Simulation summary

crystal & system & method & remark & core-level C 1s binding energy (from the vacuum level of the adsorbate-free surface, calibrated to one measured line) [eV] \\
\hline
α-Al$_2$O$_3$ (0001) (hydroxylated, bridging OH: 15.3 nm⁻²) & C atom (in C4H10AlO2; bonded to 3 H and O) of the adsorbed product of the step O-AlMe(OiPr)* + H2O2 → O-Al(OMe)(OiPr)* + H2O (earlier: AlMe2(OiPr) monomer binds at O-H and loses Me as CH4), adsorption density 0.73 nm⁻² & PBEsol ΔSCF on r2SCAN+rVV10 geometries & its lab check passed, but had no case like this; the product may have lower forms & 290.17 \\
α-cristobalite SiO2(101) with 4.9 single silanols per nm² & C atom (in C13H17O4Zr; bonded to 3 H and O) of the adsorbed product of the step O-Zr(MeCp)2(OMe)* + O3 → O-Zr(MeCp)(OMe)(MeCpO3)* (earlier: Zr(MeCp)2Me(OMe) binds at O-H and loses Me as CH4), coverage 0.61 per nm² & PBEsol ΔSCF on r2SCAN+rVV10 geometries & its lab check passed, but had no case like this; the product may have lower forms & 292.29 \\
hydroxylated m-HfO$_2$(-111) with 2.3 terminal OH, 2.3 bridging OH and 2.3 H$_2$O per nm² & C atom (in C5H7O2; bonded to O and 2 C; one of 2 alike) of reacted acetylacetone (enol) (split into C5H7O2 (on Hf) and H (on O)), adsorption density 0.76 nm⁻² & PBEsol ΔSCF on r2SCAN+rVV10 geometries & its lab check passed, but had no case like this; other products may be lower & 291.78 \\
surface-hydroxylated m-ZrO$_2$(-111) (4.5 OH_br/nm²) & C atom (bonded to H, N and C, and to Zr of the surface) of intact adsorbed pyrrole, adsorption density 0.75 nm⁻² & r2SCAN ΔSCF on r2SCAN+rVV10 geometries & its lab check passed, but had no case like this & 289.76 \\